Mg3CdO4 (Pmn21), Na substituting for Mg (site 2 of 2), 1 in 12 / r2SCAN+D3(BJ) / M_tot per cell 1 μB / largest atomic spin magnetic moment 0.166 μB
Ta₂NbGe₂(100) (P4/mbm), 10.2 Å film / DFT-PBEsol / surface energy γ 2.32 J m⁻²
Y2IrSi (Amm2), (010) surface, 6.2 Å film / DFT-HSE06 / electronic density of states near the Fermi level (within about 0.2 eV) 0.547 states/eV per atom
Ti₂Nb₃Ge₃ (P6₃/mcm) / r2SCAN-L / electronic density of states near the Fermi level (within about 0.4 eV) 0.879 states/eV per atom